Formula, Space group, Functional, Volume per atom [Å3/atom]
Ir2MoTi3, P4/mmm, DFT (r2SCAN), 15.1